Simulation summary

compound	system	functional	remark	result
gas-phase dissociative ionization e⁻ + Ga(allyl)3 → Ga(allyl)2 + allyl⁺ + 2 e⁻	-	r2SCAN-D4//ωB97X-D3(BJ)	not checked against measurements	minimum energy thermochemically required for the reaction at 0 K 10.42 eV
non-crystalline Ta2O5 with 4.7 surface OH groups per square nanometer	reaction O-H* + Hf(NMe2)4 → O-Hf(NMe2)3* + HNMe2 (Hf(NMe2)4 = tetrakis(dimethylamido)hafnium) at a full inhibitor layer of butylphosphonic acid (bound by BuPO3H2 + OH* → PC4H10O3* + H2O; 4.7 per nm²), less one molecule per cell,, in-plane cell area 1.27 nm²	r2SCAN+rVV10	not checked against measurements; a lower path may exist; from a constrained structure, not a true saddle; one patch of a glass that a learned potential made; the reference layer relaxed to a lower form; the slab has a lower form	transition-state energy relative to the separated reactants 3.82 eV; energy barrier with respect to the adsorbed state 4.72 eV
CH3CH2CH adsorbed on Al-terminated Al3Ti(110)	-	rev-vdW-DF2	this method missed its lab check	E_f (vs. CH4(g), H2(g)) 2.10 eV
F-doped amorphous In-Zn-O (one F_O, In:Zn = 2:1)	O site originally coordinated by three In atoms at 2.05, 2.11 and 2.13 Å	HSE06	a learned potential made the glass; not checked against measurements; one site in one model	reaction energy for filling the oxygen vacancy with ½F2 (charge state 0 → +1, Fermi level at the CBM, negative if favorable) -4.40 eV; reaction energy for filling the oxygen vacancy with ½F2 (charge state +2 → +1, Fermi level at the CBM, negative if favorable) -4.06 eV
gas-phase reaction Al(CH3CH(CH2)CH3)2Br → AlBr + CH3CH(CH3)CH2CH2CH(CH3)CH3	-	ωB97M-V//PBE0-D3(BJ)	not checked against measurements	298 K enthalpy of reaction 86.6 kJ mol⁻¹
(0001)-oriented α-Al2O3 with its surface hydroxylated to 15.3 bridging OH per nm²	intact adsorbed AlHMe2, coverage 0.73 × 10¹⁴ cm⁻²	r2SCAN on r2SCAN+rVV10 geometries	-	ΔE_vac (adsorbate-covered minus adsorbate-free surface) 0.73 eV
amorphous 1:1:4 indium-gallium-zinc oxide	Zn atom (bonded to 4 O; 3.97 Å from the defect) at interstitial H (charge +1; as a hydroxyl; nearest metals Zn at 2.3 Å, Zn at 2.5 Å, Zn at 2.5 Å, In at 2.6 Å and Ga at 2.7 Å)	LAK on r2SCAN geometries	such values missed their lab check; a learned potential made the glass; the sign means little, as η is near 1	⁶⁷Zn quadrupole coupling constant (C_Q) -14.9 MHz
CH3CHCHC/RuAl(100) (Al-terminated)	-	rev-vdW-DF2	-	net adsorbate charge (Bader partitioning of the electron density) -2.05 e; adsorption-induced work function change at a coverage of one adsorbate per 1.07 nm² 0.27 eV; ω_max of the adsorbate (harmonic) 2964 1/cm
the gas-phase dissociative ionization e⁻ + MoSCl4 → MoCl4 + S⁺ + 2 e⁻	-	PBE0-D3(BJ)//ωB97X-D3(BJ)	not checked against measurements	minimum energy thermochemically required for the reaction at 0 K 13.10 eV
the gas-phase reaction TeMe(OiPr) → TeMe + OiPr	-	ωB97M(2)//PBE0-D3(BJ)	not checked against measurements; spin-orbit coupling is treated only roughly	bond strength as the dissociation enthalpy at T = 298 K 225.2 kJ mol⁻¹
wurtzite-structure AlN containing 16.7 at.% calcium and 8.33 at.% tantalum relative to total cations	σ = 0, Al36Ca8Ta4N48 SQS (one configuration), lowest path found for P reversal of 48 f.u., no constraint on the path	r2SCAN+rVV10	not checked against measurements	switching barrier Eb 70.7 meV per formula unit
amorphous In-Ga-Zn oxide (In:Ga:Zn = 2:1:1)	O atom (bonded to 1 In, 1 Ga and 1 Zn; 3.12 Å from the defect) at an O vacancy holding one H (charge +1; as H on metal; the missing O was bonded to 2 In and 2 Zn; nearest metals Zn at 1.8 Å, Zn at 2.0 Å, In at 2.3 Å, In at 2.6 Å and Ga at 3.4 Å)	r2SCAN	not checked against measurements; a learned potential made the glass; without the cell's charged background, about 0.2 eV higher per unit of positive charge; with the core hole its sign may differ	initial-state O 1s core-level shift (CLS) from the mean O binding energy in the defect-free film 0.14 eV; O 1s BE shift (initial state only, same atom, defective minus pristine) 0.08 eV
diffusion of the Co vacancy along the Σ3 (112)[1-10] symmetric tilt grain boundary in fluorite CoSi2	-	RPBE	not checked against measurements	segregation energy relative to the same defect in bulk CoSi2 (negative = favourable) -0.71 eV
Y-doped InGaZnO4 (R3m, 25% of In sites substituted, 3.1×10²¹ cm⁻³)	crystalline, separate Ga and Zn layers, periodic dopants (q = 0), undoped r2SCAN cell, w/o SOC	r2SCAN	not checked against measurements	Ω_cell × rms electron–dopant matrix element Mkk′ for k and k′ 1.12 Å⁻¹ apart at 2.69 eV from the band edge 14 eV Å³
B2 BeRh	r2SCAN lattice parameters and atomic positions	r2SCAN+SOC + Boltzmann transport with a constant mean free path	the same calculation in r2SCAN missed its lab check	ordinary Hall coefficient for ωcτ ≪ 1 at 295 K (RH < 0 for electrons) 1.40 ×10⁻¹⁰ m³/C
gas-phase dissociative electron attachment e⁻ + GeHMe3 → GeMe3⁻ + H	-	ωB97M-V//ωB97X-D3(BJ)	not checked against measurements	minimum energy thermochemically required for the reaction at 0 K 2.39 eV
Ce-alloyed polar Pca2₁ Hf0.5Zr0.5O2 with Ce on 12.5% of cation sites	(111) layer biaxially strained by +2%, one Hf14Zr14Ce4O64 quasirandom cell, no configurational averaging	PBEsol	not checked against measurements	one third of the trace of the static dielectric tensor at fixed strain 29.9; εzz^S (static, z along the film normal) 28.1; average ion-clamped dielectric constant ε∞ 5.66; static dielectric constant along the long a axis at fixed strain 24.9; strain-clamped static dielectric constant εbb 32.2; static k value along the polar c axis at fixed strain 32.7
a-InGaZnO4 (cooling rate 270 K/ps)	O atom (bonded to 3 In and 1 Zn; 2.60 Å from the defect) at an O vacancy holding one H (charge +1; as H on metal; the missing O was bonded to 1 In and 2 Zn; nearest metals Zn at 1.8 Å, In at 2.2 Å, Zn at 2.3 Å, In at 2.8 Å and Ga at 3.1 Å)	r2SCAN	such values missed their lab check; a learned potential made the glass; includes a lasting rearrangement of the glass	C_Q(¹⁷O) 1.88 MHz; quadrupolar asymmetry parameter ηQ 0.70
gas-phase YCl3(CO) fragmenting into YCl2(CO) and atomic chlorine	-	ωB97M-V//ωB97X-D3(BJ)	not checked against measurements	0 K bond dissociation energy 5.13 eV
amorphous HfO2 with 6.7 OH per nm²	Cl atom (bonded to Hf; accepting an H bond from O; one of 3 alike) of intact adsorbed HfCl4, coverage 0.84 per nm²	r2SCAN ΔSCF on r2SCAN+rVV10 geometries	its lab check passed, but had no case like this; one small patch, and a learned potential made the glass	BE(Cl 2p3/2) relative to E_vac of the surface prior to adsorption (single-line experimental calibration) 203.07 eV
amorphous In-Ga-Zn oxide (In:Ga:Zn = 1:2:1)	In atom (with a share of the trapped electrons; neighbours O at 2.16, 2.16 and 2.17 Å; nearest metal Ga at 2.75 Å; 1.55 Å from the defect) at an O vacancy (charge 0; the missing O was bonded to 1 In and 2 Ga; nearest metals In at 1.6 Å, Ga at 1.7 Å, Ga at 2.1 Å, Ga at 3.5 Å and Ga at 3.7 Å)	r2SCAN ΔSCF	not checked against measurements; a learned potential made the glass	ΔBE(In 3d) relative to the In mean in the defect-free film -0.75 eV
clean (111)-oriented copper surface	one impact of a neutral 25 eV Ar atom, incident perpendicular to a 0 K slab, targeted 0.1 Å from the uppermost Cu atom, undeflected path passing 0.10 Å from a top Cu atom and 1.36 Å from one 2.1 Å below the top, at the instant of peak force on the projectile	PBEsol on r2SCAN geometries	not checked against measurements; one trajectory, not a mean	potential energy referenced to the undisturbed surface and a distant projectile 15.45 eV
gaseous SbOCl2⁻	singlet, anion of: dichlorooxoantimony	ωB97X-D3(BJ)	-	harmonic frequency 1 of 6 (lowest to highest) 103 1/cm; harmonic frequency 2 of 6 (lowest to highest) 177 1/cm; harmonic frequency 3 of 6 (lowest to highest) 200 1/cm; harmonic frequency 4 of 6 (lowest to highest) 279 1/cm; harmonic frequency 5 of 6 (lowest to highest) 305 1/cm; harmonic frequency 6 of 6 (lowest to highest) 867 1/cm
aqueous equilibrium [VO2(H2O)4]⁺ + Cl⁻ + H⁺ ⇌ [VOCl(OH)(H2O)3]⁺ + H2O	-	ωB97M-V/C-PCM//B3LYP-D4 with no outer waters and a literature proton hydration energy	not checked against measurements, and ωB97M-V/SMD's mean absolute error on binding constants is 8.1 log units	common logarithm of the reaction equilibrium constant at 25 °C -3.3
gas-phase IrO2 fragmenting into IrO and atomic oxygen	-	PBE0-D3(BJ)//ωB97X-D3(BJ)	not checked against measurements; includes a large, rough spin-orbit shift; a ground state's spin is unsure	0 K bond dissociation energy 5.28 eV
hydroxylated α-cristobalite SiO2(101) (single silanols, 4.9 OH/nm²)	band of the O-H stretch of OH bonded to Si (3 modes per cell) at the reacting site after the step Hf-O-H* + ZrCl4 → Hf-O-ZrCl3* + HCl (earlier: HfCl4 binds at O-H and loses Cl as HCl, then H2O replaces the grafted group's Cl with OH, releasing HCl (three times)), 1.6 nm² per periodic cell	rev-vdW-DF2	such values missed their lab check in r2SCAN+rVV10; the product may have lower forms	mean harmonic wavenumber weighted by IR intensity 3632 1/cm
NH2 at an selenium site in freestanding monolayer 2H-MoSe2	-	HSE06	a charge is only barely stable	maximum stable defect charge q_max 1 e; lower limit of the stable charge-state range -1 e
proton-coupled electron transfer [Mo(OH)3(H2O)3]⁺ + e⁻ + H⁺ → [Mo(OH)2(H2O)4]⁺ in water	-	ωB97M-V/SMD//B3LYP-D4 with no outer waters	this method missed its lab check; the method's mean absolute error on like measurements is 0.49 V	standard redox potential (vs. SHE) -0.06 V
water-induced Si–O bond scission in aqueous SiF3-OSi(OH)F2 (a molecular model of SiO2)	associative route in pure H₂O, 3 explicit waters in addition to the reactants	ωB97M-V/C-PCM//B3LYP-D4	this method missed its lab check; no saddle was found, so a constrained structure stands in for it; in ωB97M-V/SMD it lies below a neighboring minimum, so is no barrier from that side	ΔG_TS1 relative to the sum of the isolated reactants (Si–O bond making, T = 25 °C) 14.3 kJ mol⁻¹
wurtzite AlN with La on 8.33% of the cation sites	(0001) film at 0% biaxial strain, one quasi-random Al44La4N48 cell, uniform polarization reversal through the layered hexagonal structure	r2SCAN	the same calculation in r2SCAN+rVV10 missed its lab check; real films switch at far lower fields	Ec,int from the path's maximum slope, forward direction 37.7 MV/cm; intrinsic Ec from the steepest slope of the path (backward) 37.1 MV/cm
one Na atom inserted into a silicon-rich a-SiN:H network containing 13% hydrogen	electron chemical potential at midgap	PBEsol on r2SCAN geometries	not checked against measurements; the glass is a bond-switching model	energetically favoured charge state 1 e
the gas-phase dissociative ionization e⁻ + MeOCH2CH2OMe → CH3OCH2CH2O⁺ (as loosely held pieces) + CH3 + 2 e⁻	parent molecule: 1,2-dimethoxyethane	PBE0-D3(BJ)//ωB97X-D3(BJ)	-	minimum energy thermochemically required for the reaction at 0 K 9.43 eV